{"compound": "monoclinic Mg2Sn2GeO8", "space_group": "C2", "method": "r2SCAN+D3(BJ)-ATM", "remark": "doubtful: it includes the strain energy of another functional's geometry", "ΔH_mix relative to Mg2Ge3O8 (C2/m) and Mg2Sn3O8 (C2/m) [meV per atom]": 18.45}